DFT results

NiCo2Mn3O8 (space group C2/m) / r²SCAN / mean atomic volume: 10.2 Å³ per atom
CuAu3S2 (space group P-1) / r²SCAN / mean atomic volume: 22.5 Å³ per atom
Tl3AlF6 (space group Fm-3m) / HSE06 / calculated smallest valence-to-conduction band separation at the same k-point: 4.65 eV
SmNi2Ge2 (space group No. 139) / PBE / density: 8.21 g/cm3 / electronic density of states at the Fermi level N(EF): 0.69 per eV per atom